Ga6 La2 Mg1 (P-3m1, no. 164) / DFT-r2SCAN / intensity reflection coefficient at 450 nm 63 % / intensity reflection coefficient at 550 nm 64 % / intensity reflection coefficient at 633 nm 63 % / intensity reflection coefficient at 650 nm 63 %
Cu1 Mg1 Ni1 Ti1 (F-43m, no. 216) / DFT-r2SCAN / intensity reflection coefficient at 450 nm 42 % / intensity reflection coefficient at 550 nm 57 % / intensity reflection coefficient at 633 nm 51 % / intensity reflection coefficient at 650 nm 50 %
Nb4 Rh1 Ta3 (P4/mmm, no. 123) / DFT-r2SCAN / intensity reflection coefficient at 450 nm 50 % / intensity reflection coefficient at 550 nm 63 % / intensity reflection coefficient at 633 nm 67 % / intensity reflection coefficient at 650 nm 68 %
In3 Te4 (P-43m, no. 215) / r2SCAN+rVV10 / intensity reflection coefficient at 450 nm 36 % / intensity reflection coefficient at 550 nm 32 % / intensity reflection coefficient at 633 nm 24 % / intensity reflection coefficient at 650 nm 23 %
Sc2Rh (Fd-3m) / DFT-r2SCAN / intensity reflection coefficient at 450 nm 52 % / intensity reflection coefficient at 550 nm 59 % / intensity reflection coefficient at 633 nm 51 % / intensity reflection coefficient at 650 nm 50 %
In9 Mg3 Pd2 (Immm, no. 71) / DFT-r2SCAN / intensity reflection coefficient at 450 nm 74 % / intensity reflection coefficient at 550 nm 73 % / intensity reflection coefficient at 633 nm 72 % / intensity reflection coefficient at 650 nm 73 %
Ag4 Sc1 Y3 (P4/mmm, no. 123) / DFT-r2SCAN / intensity reflection coefficient at 450 nm 35 % / intensity reflection coefficient at 550 nm 38 % / intensity reflection coefficient at 633 nm 51 % / intensity reflection coefficient at 650 nm 53 %
Al2 Ga1 Sc1 (P4/mmm, no. 123) / DFT-r2SCAN / intensity reflection coefficient at 450 nm 66 % / intensity reflection coefficient at 550 nm 65 % / intensity reflection coefficient at 633 nm 61 % / intensity reflection coefficient at 650 nm 60 %